Simulation summary

1. PtBi2 in Pnnm, (001) surface, 10.4 Å film: r²SCAN+SOC (remark: doubtful: it includes the strain energy of another functional's geometry) specific surface energy 0.80 J m-2
2. Sr$_2$Pt$_3$GaSi$_4$ in No. 21, point defect Ge$_\text{Si}$ (site 1 of 3), 1 out of 12: LDA electronic DOS in a window of about ±0.4 eV centered on the Fermi energy 0.385 states/eV per atom
3. Ga$_3$As$_2$Sb (10$\bar{1}$0) surface in No. 157, 18.5-Å-thick slab: r2SCAN avg. NN distance r$_{NN}$ 2.475 Å, extent of the slab's atomic coordinates along the surface normal 17.22 Å, min. internuclear distance 2.405 Å
4. nickel pyrovanadate in No. 12, point defect N$_\text{O}$ (2-fold site), 1 out of 21: r2SCAN total magnetic moment per cell 11 μB, maximum site-projected spin moment 1.658 μB